First-principles data

With SCAN, we obtain for InGa$_3$P$_2$Sb$_2$ (C2, #5) (remark: doubtful: it includes the strain energy of another functional's geometry) a mixing energy relative to In$_2$PSb and Ga$_2$PSb in the I-42d structure of 11.28 meV atom⁻¹.
With SCAN, we obtain for InGaPSb (Cc) (remark: doubtful: it includes the strain energy of another functional's geometry) a mixing energy relative to In$_2$PSb and Ga$_2$PSb in the I-42d structure of 8.443 meV atom⁻¹.